DFT-PBE gives FePt2Ni (P4/mmm) (uniaxial strain ∥ [001]: -1%) a magnetic moment of 1.18 Bohr magnetons per atom. WC gives Mn2PtNi9 (P4/mmm) a magnetic moment of 1.01 Bohr magnetons per atom. DFT (LDA) predicts that CuCl2 (R-3m) has a magnetic moment of 0.00 Bohr magnetons per atom. DFT-PBE predicts that Fe3Co4Mn5 (Pmmm) (remark: doubtful) has a magnetic moment of 0.40 Bohr magnetons per atom. DFT-PBEsol gives CdCrMnO4 (C2/c) (+1.8% shear strain between [100] and [010]) a magnetic moment of 0.00 Bohr magnetons per atom. PBE+D3(BJ) gives VSSe (P3m1) (-0.8% biaxial strain in the (0001) plane) (remark: doubtful) a magnetic moment of 0.12 Bohr magnetons per atom. DFT-PBEsol predicts that Mn2PtNi5 (Pmmm) (-1% uniaxial strain along [100]) has a magnetic moment of 1.15 Bohr magnetons per atom. DFT-PBE gives TiCrSe2 (P-3m1) a magnetic moment of 0.96 Bohr magnetons per atom. DFT-PBEsol predicts that Mn4HgPb (P-6m2) (ε_biax = +2.4% in the (10-10) plane) has a magnetic moment of 0.04 Bohr magnetons per atom. optB88-vdW gives MnNiAs2 (P-3m1) (-3.6% biaxial (0001) strain at constant perpendicular cell length) (remark: not the ground state) a magnetic moment of 0.50 Bohr magnetons per atom. Experiment gives SrRuO3 (Pnma) a saturation moment per atom of 0.32 μB. rSCAN gives tetragonal SrRuO3 (I4/mcm) a magnetic moment of 0.41 Bohr magnetons per atom. LDA (VWN) gives MnBi2P2I2 (R-3m) (ε_biax = -1.5% in the (0001) plane) a magnetic moment of 0.69 Bohr magnetons per atom.